Computed values

SrZnAsF [P4/nmm, no. 129] by HSE06 => calculated smallest direct gap 1.536 eV